Computed values

| Crystal | Case | Functional | Remark | Result |
|---|---|---|---|---|
| reduced-density amorphous InGaZnO₄ (ρ = 5.53 g cm⁻³) | In atom (bonded to 5 O; 3.85 Å from the defect) at interstitial H (charge +1; as a hydroxyl; nearest metals Zn at 2.6 Å, In at 2.7 Å, In at 2.8 Å, Ga at 3.2 Å and Ga at 3.2 Å) | r2SCAN meta-GGA | such values missed their lab check, which had only other elements; a learned potential made the glass; includes a lasting rearrangement of the glass | nuclear quadrupole interaction constant C_Q(¹¹⁵In) -126 MHz; quadrupole asymmetry parameter η 0.31 |
| amorphous In-Ga-Zn-O (In:Ga:Zn = 10:1:1) | In atom (bonded to 5 O; 2.80 Å from the defect) at interstitial H (charge +1; as a hydroxyl; nearest metals In at 2.7 Å, In at 2.7 Å, In at 2.8 Å, In at 2.8 Å and In at 2.9 Å) | LAK on r²SCAN geometries | such values missed their lab check, which had only other elements; a learned potential made the glass | nuclear quadrupole interaction constant C_Q(¹¹⁵In) -213 MHz |
| amorphous In-Zn oxide (In:Zn = 1:1) | In atom (bonded to 5 O and 1 H; to 6 O without the defect; 2.33 Å from the defect) at an O vacancy holding two H (charge +2; as one H on metal and a hydroxyl; the missing O was bonded to 4 In; nearest metals In at 1.9 Å, In at 2.2 Å, In at 2.3 Å, In at 2.3 Å and Zn at 3.5 Å) | r2SCAN meta-GGA | such values missed their lab check, which had only other elements; a learned potential made the glass; the sign means little, as η is near 1 | nuclear quadrupole interaction constant C_Q(¹¹⁵In) 133 MHz; quadrupole asymmetry parameter η 0.96 |
| amorphous In-Ga-Zn-O (In:Ga:Zn = 2:1:1) | In atom (bonded to 6 O; 3.91 Å from the defect) at an O vacancy (charge 0; the missing O was bonded to 2 In and 2 Zn; nearest metals Zn at 1.6 Å, In at 1.9 Å, In at 2.2 Å, Zn at 2.4 Å and In at 3.5 Å) | LAK on r²SCAN geometries | such values missed their lab check, which had only other elements; a learned potential made the glass; the sign means little, as η is near 1 | nuclear quadrupole interaction constant C_Q(¹¹⁵In) 227 MHz |
| amorphous In-Ga-Zn-O (In:Ga:Zn = 3:1:2) | In atom (neighbours O at 2.13, 2.22, 2.24, 2.27 and 2.48 Å; H at 1.74 Å; nearest metal Zn at 3.16 Å; 1.74 Å from the defect) at interstitial H (charge -1; as H on metal; nearest metals In at 1.7 Å, In at 3.1 Å, In at 3.3 Å, Ga at 3.6 Å and Zn at 3.7 Å) | r2SCAN meta-GGA | such values missed their lab check, which had only other elements; a learned potential made the glass; usually not the lowest form at this charge | nuclear quadrupole interaction constant C_Q(¹¹⁵In) -453 MHz; quadrupole asymmetry parameter η 0.44 |
| amorphous In-Ga-Zn oxide (In:Ga:Zn = 3:1:1) | In atom (bonded to 6 O at 2.11 to 2.37 Å), defect-free, quenched sample 4 | r2SCAN meta-GGA | such values missed their lab check, which had only other elements; a learned potential made the glass | nuclear quadrupole interaction constant C_Q(¹¹⁵In) 165 MHz; quadrupole asymmetry parameter η 0.38 |
| amorphous In-Ga-Zn-O (In:Ga:Zn = 1:1:2) | In atom (neighbours O at 2.09, 2.10, 2.12, 2.18 and 2.21 Å; nearest metal Zn at 3.20 Å; 3.52 Å from the defect) at an O vacancy (charge +2; the missing O was bonded to 1 In, 1 Ga and 2 Zn; nearest metals Zn at 2.4 Å, Zn at 2.4 Å, Ga at 2.6 Å, Zn at 3.3 Å and Ga at 3.4 Å) | LAK on r²SCAN geometries | such values missed their lab check, which had only other elements; a learned potential made the glass; includes a lasting rearrangement of the glass | nuclear quadrupole interaction constant C_Q(¹¹⁵In) 174 MHz; quadrupole asymmetry parameter η 0.45 |
| amorphous InZnO_x (In/Zn = 1/2) | In atom (bonded to 6 O at 2.18 to 2.38 Å), defect-free, quenched sample 1 | r2SCAN meta-GGA | such values missed their lab check, which had only other elements; a learned potential made the glass | nuclear quadrupole interaction constant C_Q(¹¹⁵In) 90 MHz; quadrupole asymmetry parameter η 0.78 |
| amorphous In-Ga-Zn oxide (In:Ga:Zn = 4:1:1) | In atom (neighbours O at 2.08, 2.13, 2.13, 2.15 and 2.35 Å; nearest metal In at 3.19 Å; 2.75 Å from the defect) at an O vacancy (charge +2; the missing O was bonded to 2 In and 2 Zn; nearest metals In at 2.0 Å, Zn at 2.4 Å, In at 2.7 Å, Zn at 2.8 Å and In at 3.4 Å) | r2SCAN meta-GGA | such values missed their lab check, which had only other elements; a learned potential made the glass; includes a lasting rearrangement of the glass | nuclear quadrupole interaction constant C_Q(¹¹⁵In) -209 MHz; quadrupole asymmetry parameter η 0.65 |
| amorphous In-Ga-Zn-O (In:Ga:Zn = 1:3:6) | In atom (bonded to 5 O; 3.33 Å from the defect) (the lower in coupling of 2 such) at an O vacancy holding one H (charge -1; as H on metal; the missing O was bonded to 2 In, 1 Ga and 1 Zn; nearest metals In at 2.0 Å, Zn at 2.0 Å, Ga at 2.5 Å, In at 2.6 Å and Zn at 3.1 Å) | HSE06 on r²SCAN geometries | such values missed their lab check, which had only other elements; a learned potential made the glass; the structure isn't a minimum in HSE06; metals trap two of the electrons, and in HSE06 such forms are almost never as stable as charge +1; includes a lasting rearrangement of the glass; the sign means little, as η is near 1 | nuclear quadrupole interaction constant C_Q(¹¹⁵In) -222 MHz |
| amorphous In-Ga-Zn-O (In:Ga:Zn = 5:1:6) | In atom (bonded to 5 O; 3.37 Å from the defect) at an O vacancy (charge 0; the missing O was bonded to 3 In; nearest metals In at 1.3 Å, In at 2.2 Å, In at 3.0 Å, Zn at 3.3 Å and In at 3.3 Å) | LAK on r²SCAN geometries | such values missed their lab check, which had only other elements; a learned potential made the glass; includes a lasting rearrangement of the glass; the sign means little, as η is near 1 | nuclear quadrupole interaction constant C_Q(¹¹⁵In) -145 MHz |
| amorphous InZnO_x (In/Zn = 2/1) | In atom (bonded to 6 O at 2.05 to 2.37 Å), defect-free, quenched sample 1 | LAK on r²SCAN geometries | such values missed their lab check, which had only other elements; a learned potential made the glass; the sign means little, as η is near 1 | nuclear quadrupole interaction constant C_Q(¹¹⁵In) 224 MHz |
| amorphous In-Ga-Zn-O (In:Ga:Zn = 2:1:2) | In atom (neighbours O at 2.08, 2.12, 2.14, 2.21 and 2.28 Å; nearest metal Zn at 3.05 Å; 3.85 Å from the defect) at interstitial H (charge +1; as a hydroxyl; nearest metals Ga at 2.3 Å, Zn at 2.4 Å, Ga at 2.5 Å, Ga at 2.9 Å and In at 3.3 Å) | LAK on r²SCAN geometries | such values missed their lab check, which had only other elements; a learned potential made the glass; includes a lasting rearrangement of the glass | nuclear quadrupole interaction constant C_Q(¹¹⁵In) -157 MHz; quadrupole asymmetry parameter η 0.75 |
| In₂O₃ in the amorphous phase | In atom (bonded to 4 O; to 5 O without the defect; 2.54 Å from the defect) at an O vacancy (charge +2; the missing O was bonded to 4 In; nearest metals In at 2.2 Å, In at 2.5 Å, In at 2.9 Å, In at 3.0 Å and In at 3.6 Å) | HSE06 on r²SCAN geometries | such values missed their lab check, which had only other elements; a learned potential made the glass | nuclear quadrupole interaction constant C_Q(¹¹⁵In) 345 MHz |
| amorphous InGaO_x (In/Ga = 3/1) | In atom (bonded to 6 O at 2.12 to 2.61 Å), defect-free, quenched sample 3 | r2SCAN meta-GGA | such values missed their lab check, which had only other elements; a learned potential made the glass | nuclear quadrupole interaction constant C_Q(¹¹⁵In) 122 MHz; quadrupole asymmetry parameter η 0.89 |
| amorphous In-Zn oxide (In:Zn = 1:3) | In atom (bonded to 5 O; 3.83 Å from the defect) at interstitial H (charge -1; as H on metal; nearest metals Zn at 1.8 Å, Zn at 1.9 Å, In at 2.1 Å, Zn at 2.9 Å and Zn at 3.0 Å) | r2SCAN meta-GGA | such values missed their lab check, which had only other elements; a learned potential made the glass; usually not the lowest form at this charge | nuclear quadrupole interaction constant C_Q(¹¹⁵In) 68 MHz; quadrupole asymmetry parameter η 0.82 |
| amorphous In-Ga-Zn-O (In:Ga:Zn = 2:2:1) | In atom (bonded to 5 O; to 4 O without the defect; 3.43 Å from the defect) at interstitial H (charge +1; as a hydroxyl; nearest metals Zn at 2.4 Å, Zn at 2.4 Å, In at 2.7 Å, In at 3.4 Å and Ga at 3.5 Å) | r2SCAN meta-GGA | such values missed their lab check, which had only other elements; a learned potential made the glass; the sign means little, as η is near 1 | nuclear quadrupole interaction constant C_Q(¹¹⁵In) -341 MHz; quadrupole asymmetry parameter η 0.96 |
| amorphous In-Ga-Zn-O (In:Ga:Zn = 1:2:1) | In atom (bonded to 5 O; 3.10 Å from the defect) at an O vacancy holding two H (charge 0; as two H on metals; the missing O was bonded to 1 In, 2 Ga and 1 Zn; nearest metals Ga at 1.8 Å, Ga at 2.1 Å, In at 2.1 Å, Zn at 2.6 Å and Zn at 3.6 Å) | LAK on r²SCAN geometries | such values missed their lab check, which had only other elements; a learned potential made the glass | nuclear quadrupole interaction constant C_Q(¹¹⁵In) 247 MHz |
| amorphous InGaO_x (In/Ga = 1/1) | In atom (bonded to 5 O; to 6 O without the defect; 2.50 Å from the defect) at an O vacancy (charge 0; the missing O was bonded to 3 In and 1 Ga; nearest metals Ga at 1.8 Å, In at 1.8 Å, In at 2.2 Å, In at 2.5 Å and Ga at 3.3 Å) | HSE06 on r²SCAN geometries | such values missed their lab check, which had only other elements; a learned potential made the glass | nuclear quadrupole interaction constant C_Q(¹¹⁵In) -57 MHz |
| amorphous In-Ga-Zn-O (In:Ga:Zn = 1:3:2) | In atom (bonded to 5 O; 3.94 Å from the defect) at an O vacancy (charge 0; the missing O was bonded to 3 Ga; nearest metals Ga at 1.4 Å, Ga at 1.6 Å, Ga at 3.3 Å, Zn at 3.3 Å and Zn at 3.3 Å) | r2SCAN meta-GGA | such values missed their lab check, which had only other elements; a learned potential made the glass | nuclear quadrupole interaction constant C_Q(¹¹⁵In) -219 MHz; quadrupole asymmetry parameter η 0.53 |
| amorphous In-Ga-Zn-O (In:Ga:Zn = 3:2:1) | In atom (bonded to 5 O; 3.71 Å from the defect) at an O vacancy (charge 0; the missing O was bonded to 2 In and 1 Ga; nearest metals In at 1.7 Å, In at 1.8 Å, Ga at 2.4 Å, In at 3.0 Å and Ga at 3.4 Å) | LAK on r²SCAN geometries | such values missed their lab check, which had only other elements; a learned potential made the glass | nuclear quadrupole interaction constant C_Q(¹¹⁵In) -278 MHz |
| amorphous In-Ga-Zn-O (In:Ga:Zn = 5:1:3) | In atom (bonded to 5 O at 2.05 to 2.28 Å), defect-free, quenched sample 3 | HSE06 on r²SCAN geometries | such values missed their lab check, which had only other elements; a learned potential made the glass | nuclear quadrupole interaction constant C_Q(¹¹⁵In) -91 MHz |
| amorphous In-Ga oxide (In:Ga = 1:2) | In atom (with a share of the trapped electrons; neighbours O at 2.14, 2.18 and 2.31 Å; nearest metal Ga at 2.70 Å; 3.66 Å from the defect) at interstitial H (charge -1; as a hydroxyl; nearest metals In at 2.6 Å, In at 2.8 Å, Ga at 2.9 Å, Ga at 3.0 Å and Ga at 3.4 Å) | HSE06 on r²SCAN geometries | such values missed their lab check, which had only other elements; a learned potential made the glass; metals trap two of the electrons, and in HSE06 such forms are almost never as stable as charge +1 | nuclear quadrupole interaction constant C_Q(¹¹⁵In) -354 MHz; quadrupole asymmetry parameter η 0.71 |